Simulation summary

| Compound | System | Theory | Remark | Apparent barrier (transition state vs. separated reactants) [eV] | Activation barrier relative to the adsorbed state [eV] | Increase in TS energy caused by the inhibitor, relative to the uninhibited surface, each at its best site [eV] |
|---|---|---|---|---|---|---|
| clean ruthenium (0001) surface | reaction MoCl5 → MoCl4* + Cl* at a full inhibitor layer of trimethoxy(propyl)silane (bound by Si(nPr)(OMe)3 → SiC6H15O3* + ½ H2; 1.9 per nm²), 1.57 nm² surface unit cell | r²SCAN+rVV10 | not checked against measurements; an unconfirmed saddle; the inhibitors move aside, over an unknown barrier | -4.48 | 0.12 | 1.34 |